r²SCAN run on ordered Sr₀.₂Ca₀.₈O (space group No. 12) finished: magnetic moment = 0.00 μB/atom